{"formula": "bare C54-TiSi2(001)", "case": "C atom (bonded to 3 H and O) of intact adsorbed SiMe3(OMe), coverage 0.64 per nm²", "xc": "PBEsol ΔSCF on r²SCAN+rVV10 geometries", "remark": "not checked against measurements; the thin slab distorts; the surface is metastable, as it has a lower form; at best metastable, as a reacted form is lower; a bond of the surface opens", "core-level C 1s binding-energy shift (relative to C bonded to 3 H and O in gaseous SiMe3(OMe), after adding the adsorbate-free surface's work function) [eV]": -1.32}